Simulation summary

Calculations on Sr2Ni5O12 in P-1 (no spin) with r2SCAN+rVV10 yield a V/N of 12 Å3/atom.
Calculations on PtBe12 in No. 139 with DFT (PBE) yield a formation energy from the elements of -0.1 eV atom⁻¹.
With r2SCAN+rVV10, we obtain for Ni3Si2Te4 in P-3m1 (no spin) a density of 6.94 g/cm^3, a crystal binding energy relative to isolated atoms of 4.09 eV atom⁻¹ and a density of states at the Fermi energy of 0.535 per eV per atom.
With hybrid DFT (HSE06), we obtain for Li2TaN2F in Pmmn a calculated electronic band gap of 2.8 eV.